- Co$_2$Pd$_2$Ni$_3$ (11$\bar{2}$0) surface (R3m), film thickness 5.1 Å: MACE-MPA-0 (machine-learned potential) surface energy γ 1.89 J/m^2
- Fe$_{10}$Si, (100) slab, ~10 Å thick, outermost Fe replaced by Ni: optB88-vdW DOS within ~0.2 eV of E$_F$ 0.985 states/eV per atom, DOS spin polarization near E$_F$ -26.40 %, largest atomic spin magnetic moment 2.810 Bohr magnetons
- MgGaAlSe$_3$Te (P1): SCAN+rVV10 (remark: doubtful: the cell isn't fully relaxed) E$_f$ -0.88 eV/atom
- Ca$_2$Pt$_2$Pd$_2$P$_3$ (100) surface (I$\bar{4}$m2), film thickness 4.1 Å: DFT (PBEsol) electron work function 4.20 eV
- AmCl3 (P63/m), (10-10) surface, 12.7 Å film: PBEsol+SOC largest atomic spin magnetic moment 5.654 Bohr magnetons, max. abs. orbital moment on a single atom 1.848 Bohr magnetons
- TaNbWRu (F$\bar{4}$3m): DFT (r2SCAN) E$_f$ -0.26 eV/atom
- Al$_2$In$_3$GaN$_2$As$_4$ (Cm): DFT (r2SCAN) E$_f$ -0.17 eV/atom
- ZrTi$_2$Fe$_3$ (P4/mmm), neutral missing titanium atom, 54-atom supercell: DFT (r2SCAN) (remark: doubtful) DOS within ~0.4 eV of E$_F$ 0.337 states/eV per atom